First-principles data

r2SCAN meta-GGA predicts that VTaO5 [Pm] has a calculated VBM–CBM gap of 1.08 eV.